Task: estimate the r²SCAN result for Zr6Si (space group I4/mmm).
Answer: volume 23.0 Å³/atom

Task: estimate the r²SCAN result for Nb3Mn3C (space group I4_1md).
Answer: volume 14.3 Å³/atom

Task: estimate the r²SCAN result for Au2InSn2Si3 (space group P-3m1).
Answer: volume 23.1 Å³/atom

Q: What does r2SCAN+rVV10 give for YCu5S4 (space group P2_1/c)?
A: The volume is 16.6 Å³/atom.